NbAgO₃ (P2₁/c) by r²SCAN → mean bond length at the Ag site for 3-fold coordination 2.412 Å